First-principles data

When BeO (Pm-3n) is calculated with DD-r²SCANH, the DD-r²SCANH direct–fundamental gap difference E_g,dir − E_g is 0.00 eV.
We ran DFT-PBE on orthorhombic gadolinium scandium sulfide Gd3ScS6 (No. 31) and found that its formation energy is -2.03 eV per atom.
We ran r²SCAN, of the electrons alone, at long wavelengths on tetragonal cadmium beryllium telluride CdBe4Te5 (No. 82) and found that its index of refraction is 2.667 and its birefringence δ is 0.014.
We ran DFT-HSE06 on Tl2SeO3 (P-3m1) and found that its calculated minimum vertical gap between the valence and conduction bands is 3.39 eV.